[r2SCAN meta-GGA] MgYSn2 (100) (space group I4/mmm, tetragonal), film thickness 4.5 Å: work function = 3.2 eV
[DFT-LDA] NiZn2Al6 (space group P-62m), (10-10) surface, 17.9 Å film: work function = 4.6 eV
[HSE06 hybrid DFT] PdAl4Si (110) (space group I41/amd, tetragonal), film thickness 4.2 Å: work function = 4.5 eV
[HISS+SOC] CaIr2Sn2 (110) (space group P4/nmm, tetragonal), film thickness 4.4 Å (remark: doubtful): work function = 3.9 eV
[DFT (PBEsol)] Ti2CoAl (11-20) (space group R3m, rhombohedral), film thickness 8.5 Å: work function = 3.5 eV
[DFT (PBEsol)] MgNiO3 (100) (space group Pnma, orthorhombic), film thickness 10.2 Å: work function = 6.2 eV
[DFT (PBEsol)] GdScGe (space group I4/mmm), (100) surface, 6.3 Å film: work function = 3.4 eV
[DFT (PBEsol)] TiTaMoRh (110) (space group F-43m, cubic), film thickness 8.8 Å: work function = 4.7 eV